Simulation summary

With r²SCAN+D4, we obtain for SbBr2F (Cm, #8) a formation energy of -1.26 eV per atom. Calculations on C12N8S2 (Cmcm, #63) with r²SCAN+D4 yield a formation energy of 0.44 eV per atom. In the lab, KVCl3 (phase not stated) shows a formation enthalpy of -235.1 kcal/mol. With r²SCAN+rVV10, we obtain for KVCl3 (Pnma, #62) a formation energy of -2.01 eV per atom. Measurements on BeCO3 (phase not stated) find a formation enthalpy of -245 kcal/mol (298.15 K). Calculations on BeCO3 (P4122, #91) with PBE0 yield a formation energy of -2.01 eV per atom. Calculations on ZrCo2Be2 (I4/mmm, #139) with r2SCAN yield a formation energy of -0.18 eV per atom. With r²SCAN+U, we obtain for Rb2LiCoF6 (Fm-3m, #225) a formation energy of -2.78 eV per atom. With r2SCAN, we obtain for Rb2HgCl2F2 (I4/mmm, #139) a formation energy of -2.06 eV per atom. Calculations on Cs2SeCl6 (P42/m, #84) with r²SCAN+rVV10 yield a formation energy of -1.35 eV per atom. With r2SCAN, we obtain for USbS (P4/nmm, #129) a formation energy of -1.31 eV per atom. Experiment gives Ge3N4 (phase not stated) a formation enthalpy of -61.9 kJ/mol (298 K). Calculations on spinel Ge3N4 with r2SCAN yield a formation energy of -0.06 eV per atom. With r²SCAN+U, we obtain for MoO(PO4) (P4/n) a formation energy of -2.25 eV per atom. Calculations on Sc2SnF8 (Cmcm) with r²SCAN+rVV10 yield a formation energy of -3.75 eV per atom. With PBE0, we obtain for Y3BO6 (Cmc21, #36) a formation energy of -3.43 eV per atom. With r²SCAN+U, we obtain for BeCrF5 (C2, #5) a formation energy of -3.23 eV per atom. Calculations on AgP3Se6 (R3, #146) with optB86b-vdW yield a formation energy of -0.03 eV per atom. Calculations on CuNi(SeO3)2 (P21/c) with r²SCAN+U yield a formation energy of -0.95 eV per atom. With r²SCAN+U, we obtain for Li3Fe2PdF12 (P21/c) a formation energy of -2.57 eV per atom. Calculations on Na4VO4F (P21, #4) with r2SCAN yield a formation energy of -2.44 eV per atom. Calculations on Li16Mn6SeO23 (Cm) with r²SCAN+U yield a formation energy of -2.06 eV per atom. With r2SCAN, we obtain for MnRh3Si2 (P21/m, #11) a formation energy of -0.78 eV per atom. With r2SCAN, we obtain for Cs2Pb2O5 (C2/m) a formation energy of -1.15 eV per atom. Calculations on In4SnTeBr4 (Imm2, #44) with HSEsol yield a formation energy of -0.59 eV per atom. Calculations on RbNa2ScF6 (R3, #146) with r2SCAN yield a formation energy of -3.52 eV per atom. With r²SCAN+rVV10, we obtain for LiC6Br (P-6, #174) a formation energy of -0.39 eV per atom. With r2SCAN, we obtain for Mn4RuAu (P4/mmm, #123) a formation energy of -0.21 eV per atom. With r²SCANh, we obtain for LuAuO2 (R-3m, #166) a formation energy of -2.43 eV per atom. Calculations on K4(SO4)Te (R3m, #160) with r²SCAN+rVV10 yield a formation energy of -1.77 eV per atom. With r2SCAN, we obtain for Li7TbCd2 (P4/mmm, #123) a formation energy of -0.12 eV per atom. With r²SCAN+U, we obtain for BaLaBiNiO6 (I-4, #82) a formation energy of -2.24 eV per atom. Calculations on RbMnF4 (P4/mbm, #127) with PBE yield a formation energy of -2.63 eV per atom. In the lab, Cu3N (Pm-3m) shows a formation enthalpy of 17.8 kcal/mol (298 K). Calculations on Cu3N (Pm-3m, #221) with r²SCANh yield a formation energy of 0.19 eV per atom. With r2SCAN, we obtain for CsAuO2 (I41/amd, #141) a formation energy of -0.86 eV per atom.